Simulation summary

formula	system	functional	remark	result
clean Cu(111)	reaction CoCp(CO)2 → Co(CO)2* + C5H5* (CoCp(CO)2 = dicarbonyl(cyclopentadienyl)cobalt) at a full inhibitor layer of butanethiol (bound by BuSH → C4H9S* + ½ H2; 6.1 per nm²), 1.48 nm² periodic slab, gas held at 10 Pa	transition-state theory on optB88-vdW//r2SCAN+rVV10	not checked against measurements; a structure isn't fully relaxed; from a constrained structure, not a true saddle; the inhibitors move aside, over an unknown barrier; with estimated vibrations	decadic logarithm of the rate coefficient in s⁻¹ for reaction out of the adsorbed state at 250 °C -51.4
amorphous HfO2 with 6.7×10¹⁴ OH/cm²	reaction HfCl4 → HfCl3* + Cl* at a full inhibitor layer of butyl(dimethylamino)dimethylsilane (bound by SiMe2(nBu)(NMe2) + H* → SiC6H15* + C2H7N; 2.5 per nm²), less one molecule per cell,, 1.19 nm² periodic slab, gas held at 10 Pa	transition-state theory on optB88-vdW//r2SCAN+rVV10	not checked against measurements; an unconfirmed saddle; one patch of a glass that a learned potential made; with estimated vibrations	decadic logarithm of the rate coefficient in s⁻¹ for reaction out of the adsorbed state at 250 °C -2.5
amorphous SiO2 with 4.1×10¹⁴ OH/cm²	reaction O-H* + Ni(dmap)2 → O-Ni(dmap)* + Hdmap (Ni(dmap)2 = bis(1-dimethylamino-2-propoxo)nickel) at a full inhibitor layer of (dimethylamino)trimethylsilane (bound by SiMe3(NMe2) + H* → SiC3H9* + C2H7N; 2.8 per nm²), 1.45 nm² periodic slab, gas held at 10 Pa	transition-state theory on ωB97M-V//r2SCAN+rVV10	not checked against measurements; crowded by its periodic images; from a constrained structure, not a true saddle; its electronic state is in doubt; one patch of a glass that a learned potential made; the slab has a lower form; with estimated vibrations	decadic logarithm of the rate coefficient in s⁻¹ for reaction out of the adsorbed state at 250 °C -14.2
hydroxylated m-ZrO2(-111) with 4.5 bridging OH/nm²	reaction O-H* + Ru(cymene)(chd) → O-Ru(chd)(cymene·H)* (Ru(cymene)(chd) = (1,3-cyclohexadiene)(p-cymene)ruthenium), 1.33 nm² periodic slab, gas held at 10 Pa	transition-state theory on rev-vdW-DF2//r2SCAN+rVV10	this method missed its lab check on sticking probabilities; a lower path may exist; with estimated vibrations	decadic logarithm of the rate coefficient in s⁻¹ for reaction out of the adsorbed state at 250 °C -1.4
(2×1)-reconstructed Si(100) with each dimer capped by one NH2 and one H (NH2 groups all on the same side of the row)	reaction Si-H* + HfCl4 → Si-HfCl3* + HCl, 1.18 nm² periodic slab, gas held at 10 Pa	transition-state theory on ωB97M-V//r2SCAN+rVV10	r2SCAN+rVV10 missed its lab check on sticking probabilities; with estimated vibrations	decadic logarithm of the rate coefficient in s⁻¹ for reaction out of the adsorbed state at 250 °C -10.8
clean Mo(110)	reaction Hf(MeCp)2Me2 → Hf(MeCp)2Me* + Me* (Hf(MeCp)2Me2 = dimethylbis(methylcyclopentadienyl)hafnium), 1.12 nm² periodic slab, gas held at 10 Pa	transition-state theory on optB88-vdW//r2SCAN+rVV10	r2SCAN+rVV10 missed its lab check on sticking probabilities; from a constrained structure, not a true saddle; the adsorbed molecule has a nearly broken bond; with estimated vibrations	decadic logarithm of the rate coefficient in s⁻¹ for reaction out of the adsorbed state at 250 °C 7.8
clean TiN(100)	reaction [C4H9S]* + ZrCp(NMe2)3 → NMe2* + [C4H9S]Zr(C5H5)(NMe2)2 (ZrCp(NMe2)3 = (cyclopentadienyl)tris(dimethylamido)zirconium) at a full inhibitor layer of butanethiol (bound by BuSH → C4H9S* + ½ H2; 5.6 per nm²), 1.78 nm² periodic slab, gas held at 10 Pa	transition-state theory on rev-vdW-DF2//r2SCAN+rVV10	not checked against measurements; a structure isn't fully relaxed; from a constrained structure, not a true saddle; the reference layer relaxed to a lower form; with estimated vibrations	decadic logarithm of the rate coefficient in s⁻¹ for reaction out of the adsorbed state at 250 °C -67.2
amorphous Al2O3 with 7.2×10¹⁴ OH/cm²	reaction Ru(cymene)(chd) → Ru(cymene)* + chd (Ru(cymene)(chd) = (1,3-cyclohexadiene)(p-cymene)ruthenium), 1.11 nm² periodic slab, gas held at 10 Pa	transition-state theory on HSE06-D3(BJ)//r2SCAN+rVV10	r2SCAN+rVV10 missed its lab check on sticking probabilities; a lower path may exist; crowded by its periodic images; includes a surface proton's move; one patch of a glass that a learned potential made; the products lie above the transition state; the saddle may be that of another motion; the slab has a lower form	decadic logarithm of the rate coefficient in s⁻¹ for reaction out of the adsorbed state at 250 °C -2.2
bare Ru(0001)	reaction Ru(tmm)(CO)3 → C7H5O3Ru* + H* (by C-H scission; Ru(tmm)(CO)3 = tricarbonyl(trimethylenemethane)ruthenium) at a full inhibitor layer of butanoic acid (bound by nPrCOOH → C4H7O2* + ½ H2; 6.3 per nm²), 1.57 nm² cell, gas at 10 Pa	transition-state theory on optB88-vdW//r2SCAN+rVV10	not checked against measurements; from a constrained structure, not a true saddle; the inhibitors move aside, over an unknown barrier; with estimated vibrations	decadic logarithm of the rate coefficient in s⁻¹ for reaction out of the adsorbed state at 250 °C -58.5
(0001) surface of wurtzite CoO bearing 5.7 bridging OH groups per square nanometre, representing cobalt native oxide	reaction O-[C6H11]* + MoO2Cl2 → O-MoOCl2(O[C6H11])* at a full inhibitor layer of 3-hexyne (bound by hexyne + H* → C6H11*; 2.8 per nm²), less one molecule per cell,, 1.40 nm² periodic slab, gas held at 10 Pa	transition-state theory on optB88-vdW//r2SCAN+rVV10	not checked against measurements; an unconfirmed saddle; its electronic state is in doubt; this method nearly closes the oxide's gap; with estimated vibrations	decadic logarithm of the rate coefficient in s⁻¹ for reaction out of the adsorbed state at 400 °C -1.4
clean Rh(111)	reaction Ru(EtCp)2 → Ru(EtCp)* + EtCp* (Ru(EtCp)2 = bis(ethylcyclopentadienyl)ruthenium) at a full inhibitor layer of aniline (bound by aniline → C6H6N* + ½ H2; 3.0 per nm²), 0.99 nm² periodic slab, gas held at 10 Pa	transition-state theory on rev-vdW-DF2//r2SCAN+rVV10	not checked against measurements; an unconfirmed saddle; crowded by its periodic images; its electronic state is in doubt; r2SCAN+rVV10's magnetism here may be an artefact; the inhibitors move aside, over an unknown barrier; with estimated vibrations	decadic logarithm of the rate coefficient in s⁻¹ for reaction out of the adsorbed state at 250 °C -25.2
clean W(110)	reaction [C4H9S]* + Si(OH)(OtBu)3 → OH* + [C4H9S]Si(OtBu)3 (Si(OH)(OtBu)3 = tris(tert-butoxy)(hydroxy)silane) at a full inhibitor layer of butanethiol (bound by BuSH → C4H9S* + ½ H2; 6.1 per nm²), 1.48 nm² periodic slab, gas held at 10 Pa	transition-state theory on rev-vdW-DF2//r2SCAN+rVV10	not checked against measurements; a surface atom is drawn up, over an unknown barrier; an inhibitor lifts off the surface, over an unknown barrier; from a constrained structure, not a true saddle; with estimated vibrations	decadic logarithm of the rate coefficient in s⁻¹ for reaction out of the adsorbed state at 250 °C -104.3
Si0.5Ge0.5(100):OH,H with OH on Si and H on Ge in each dimer, alternating sides along the row	reaction O-H* + MoO2Cl2 → O-MoOCl2(OH)*, 1.22 nm² periodic slab, gas held at 10 Pa	transition-state theory on HSE06-D3(BJ)//r2SCAN+rVV10	r2SCAN+rVV10 missed its lab check on sticking probabilities; a lower, reacted state exists; its electronic state is in doubt; one random arrangement of the alloy; with estimated vibrations	decadic logarithm of the rate coefficient in s⁻¹ for reaction out of the adsorbed state at 250 °C 2.3
hydroxylated (0001) face of hexagonal wurtzite ZnO with OH in bridging positions at 5.6 groups per nm²	reaction Hf(NMe2)4 → Hf(NMe2)3* + NMe2* (Hf(NMe2)4 = tetrakis(dimethylamido)hafnium) at a full inhibitor layer of aniline (bound by aniline + OH* → C6H6N* + H2O; 4.9 per nm²), 1.44 nm² periodic slab, gas held at 10 Pa	transition-state theory on optB88-vdW//r2SCAN+rVV10	not checked against measurements; from a constrained structure, not a true saddle; the polar slab has an unscreened field; with estimated vibrations	decadic logarithm of the rate coefficient in s⁻¹ for reaction out of the adsorbed state at 250 °C -71.9
amorphous Si3N4 with 4.3 F and 4.3 NH per nm²	reaction Ru(dmbd)(CO)3 → RuC9H10O3* (in which the surface's Si-N bond parts; Ru(dmbd)(CO)3 = tricarbonyl(2,3-dimethylbutadiene)ruthenium), 1.16 nm² cell, gas at 10 Pa	transition-state theory on HSE06-D3(BJ)//r2SCAN+rVV10	r2SCAN+rVV10 missed its lab check on sticking probabilities; its edge-sharing tetrahedra may be unusually reactive; one patch of a glass that a learned potential made; the slab has a lower form; with estimated vibrations	decadic logarithm of the rate coefficient in s⁻¹ for reaction out of the adsorbed state at 250 °C -9.2
amorphous MoO3 with 4.1 OH per nm² (a model of molybdenum's native oxide)	reaction O-H* + Ru(EtCp)2 → O-Ru(EtCp)* + EtCpH (Ru(EtCp)2 = bis(ethylcyclopentadienyl)ruthenium) at a full inhibitor layer of ethanol (bound by EtOH + OH* → C2H5O* + H2O; 3.4 per nm²), less one molecule per cell,, 1.46 nm² cell, gas at 10 Pa	transition-state theory on optB88-vdW//r2SCAN+rVV10	not checked against measurements; from a constrained structure, not a true saddle; one patch of a glass that a learned potential made; the adsorbed precursor is ionized, so this holds only at about one per cell; with estimated vibrations	decadic logarithm of the rate coefficient in s⁻¹ for reaction out of the adsorbed state at 250 °C -1.1
clean NiAl(110)	reaction Ru(tmm)(CO)3 → Ru(CO)3* + tmm* (Ru(tmm)(CO)3 = tricarbonyl(trimethylenemethane)ruthenium), 0.92 nm² periodic slab, gas held at 10 Pa	transition-state theory on optB88-vdW//r2SCAN+rVV10	r2SCAN+rVV10 missed its lab check on sticking probabilities; a higher saddle may lie on the way; the adsorbed molecule has a nearly broken bond; the saddle covers only part of the step; the saddle may be that of another motion	decadic logarithm of the rate coefficient in s⁻¹ for reaction out of the adsorbed state at 250 °C 11.5